First-principles data

Within HSE06 on r²SCAN geometries, P substituting for N at an intrinsic stacking fault (ISF) on (111) in boron nitride (#216) (q = 0) (remark: not checked against measurements) is found to have an E_seg at the site nearest the fault plane, negative for binding of -0.154 eV. Substitutional Nb solute on the Ru site at a coherent (10-11) twin boundary in ruthenium (#194) was studied in r2SCAN (remark: not checked against measurements; the reference site may not be converged), where its ΔE_seg (smaller-volume site in the fault plane, negative = segregation favored) equals 0.202 eV and its E_seg at the most stable site near the fault, negative for binding equals -0.391 eV. Within PBEsol on r²SCAN geometries, Fe_Zn at the (11-20) prismatic stacking fault in zinc oxide (#186) (R = 1/2[1-101], q = +1) (remark: not checked against measurements) is found to have an E_seg at the site nearest the fault plane, negative for binding of -0.022 eV and an E_seg at the most stable site near the fault, negative for binding of -0.078 eV. Within PBEsol on r²SCAN geometries, P_N at the (0001) I2 stacking fault in indium nitride (#186) (q = 0) (remark: not checked against measurements) is found to have an E_seg at the site nearest the fault plane, negative for binding of -0.104 eV. Co_Cu at the (111) extrinsic stacking fault in copper (#225) was studied in r2SCAN (remark: not checked against measurements), where its E_seg at the site nearest the fault plane, negative for binding equals 0.005 eV and its E_seg at the most stable site near the fault, negative for binding equals 0.002 eV. Sc on Ti's site at the coherent twin boundary through the cations on (111) in TiN (Fm-3m) was studied in r2SCAN (remark: not checked against measurements), where its E_seg at the site nearest the fault plane, negative for binding equals 0.127 eV, its E_seg at the most stable site near the fault, negative for binding equals -0.045 eV and its change in fault energy per 1% of sites, estimated for a dilute random solid solution equals 4.3 mJ/m². Be replacing Nb at the peak of the γ-surface path for a 1/2[1-11] displacement on (110) in niobium (#229) was studied in RPBE on r²SCAN geometries (remark: not checked against measurements), where its E_seg at the site nearest the fault plane, negative for binding equals -0.148 eV. Within PBEsol on r²SCAN geometries, substitutional Fe solute on the Au site at a coherent (111) twin boundary in gold (#225) (remark: not checked against measurements) is found to have an E_seg at the site nearest the fault plane, negative for binding of 0.064 eV and an E_seg at the most stable site near the fault, negative for binding of 0.022 eV. Vanadium on a molybdenum site at a coherent twin boundary (CTB) on (112) in molybdenum (#229) was studied in r2SCAN (remark: not checked against measurements), where its E_seg at the site nearest the fault plane, negative for binding equals 0.139 eV and its E_seg at the most stable site near the fault, negative for binding equals 0.084 eV. Within PBEsol on rescaled r²SCAN geometries (VASP), substitutional Ga on the Si site at the (6,2) double Shockley stacking fault on the (0001) plane in silicon carbide (#186) (4H polytype, Zhdanov stacking sequence running towards the silicon face, in the -1 charge state) (remark: not checked against measurements; uncertain by about 0.01 eV from the potential step across the fault) is found to have a segregation energy (on the site nearest the fault plane, negative if bound, from the bulk's hexagonal site, from the side of the polar fault on which the guest's energy is lower) of 0.214 eV and a segregation energy (on the lowest site near the fault, negative if bound, from the bulk's hexagonal site, from the side of the polar fault on which the guest's energy is lower) of 0.082 eV. Substitutional Si on the P sublattice at an anti-phase boundary on (110) in indium phosphide (#216) (translated along the interface relative to the ideal geometry, total charge -1) was studied in HSE06 on r²SCAN geometries (remark: not checked against measurements; the reference site may not be converged), where its E_seg at the site nearest the fault plane, negative for binding equals -0.533 eV. Within r2SCAN, Ni_Re at the (0001) I2 stacking fault in rhenium (#194) (remark: not checked against measurements) is found to have an E_seg at the site nearest the fault plane, negative for binding of 0.155 eV and an E_seg at the most stable site near the fault, negative for binding of 0.021 eV. Within HSE06 on r²SCAN geometries (VASP), Si substituting for Al at an intrinsic stacking fault (ISF) on (111) in aluminum antimonide (#216) (q = +1) (remark: not checked against measurements; uncertain by about 0.005 eV from the potential step across the fault) is found to have a dopant segregation energy at the site closest to the fault plane, taken from the side of the polar fault with the lower dopant energy, negative values meaning segregation is favored of 0.011 eV and a dopant segregation energy at the most favorable site near the fault, taken from the side of the polar fault with the lower dopant energy, negative values meaning segregation is favored of 0.000 eV. He interstitial at the (111) intrinsic stacking fault in germanium (#227) (q = 0) was studied in HSE06 on r²SCAN geometries (VASP) (remark: not checked against measurements), where its defect–fault interaction energy at the energetically preferred fault site, negative if attractive equals -0.271 eV. Within r2SCAN, the silver vacancy at the unstable stacking fault (USF) on (111) for a slip vector of 1/6[11-2] in silver (#225) (remark: not checked against measurements) is found to have an E_seg at the site nearest the fault plane, negative for binding of -0.022 eV. Mo in place of one Si atom in the top plane of the Si-terminated IrSi(011) surface (axes b < a < c) was studied in BEEF-vdW on rescaled rev-vdW-DF2 geometries (remark: the same calculation in rev-vdW-DF2 missed its lab check on pure metals; reference state: a whole plane shifted sideways, so it may depend on the slab's size), where its segregation energy E_seg with respect to the same type of site at a depth of 4.5 Å (negative if this site is favoured) equals 0.33 eV. Within HSE06 on r²SCAN geometries (VASP), the P vacancy at the antiphase boundary on (110) in GaP (F-43m) (after sliding sideways from the ideal structure, charge +1) (remark: not checked against measurements; the reference site may not be converged) is found to have an E_seg at the site nearest the fault plane, negative for binding of -0.854 eV. Within RPBE on r²SCAN geometries, vanadium on an iridium site at a coherent twin boundary (CTB) on (111) in iridium (#225) (remark: not checked against measurements; the reference site may not be converged) is found to have an E_seg at the site nearest the fault plane, negative for binding of -0.114 eV and an E_seg at the most stable site near the fault, negative for binding of -0.117 eV. Within RPBE on r²SCAN geometries, C substituting for Si at the (001) stacking fault in titanium disilicide (#70) (fault vector 1/4[110], cell axes ordered b < a < c) (remark: not checked against measurements; a lower structure may be missing) is found to have an E_seg at the site nearest the fault plane, negative for binding of -0.493 eV. Within RPBE on rescaled rev-vdW-DF2 geometries, Sn_Co in CoSi(100) (Co/Si-terminated, site depth 3.0 Å) (remark: the same calculation in rev-vdW-DF2 missed its lab check on pure metals; metastable, as a structure with a displaced host atom lies over 1 eV lower) is found to have a segregation energy E_seg with respect to the same type of site at a depth of 4.3 Å (negative if this site is favoured) of -0.74 eV. Within HSE06 on r²SCAN geometries (VASP), interstitial He at the antiphase boundary on (110) in GaSb (F-43m) (charge 0) (remark: not checked against measurements) is found to have a defect–fault interaction energy at the energetically preferred fault site, negative if attractive of 0.026 eV and an E_seg at the most stable site near the fault, negative for binding of -0.012 eV. Ca on In's site at the antiphase boundary on (110) in InAs (F-43m) (after sliding sideways from the ideal structure, charge -1) was studied in HSE06 on r²SCAN geometries (remark: not checked against measurements; the reference site may not be converged), where its E_seg at the site nearest the fault plane, negative for binding equals 0.747 eV and its E_seg at the most stable site near the fault, negative for binding equals -0.141 eV. Interstitial copper at a coherent (111) twin boundary in cadmium telluride (#216) (rotational twin, defect charge q = +1) was studied in PBEsol on r²SCAN geometries (remark: not checked against measurements), where its minimum segregation energy over sites in the planar fault, for the side of the polar fault on which the defect has the lower energy, negative if bound to the fault equals -0.048 eV. Sb substituting for Ga at an intrinsic stacking fault (ISF) on (111) in gallium arsenide (#216) (q = 0) was studied in PBEsol on rescaled r²SCAN geometries (VASP) (remark: not checked against measurements), where its E_seg at the site nearest the fault plane, negative for binding equals -0.252 eV.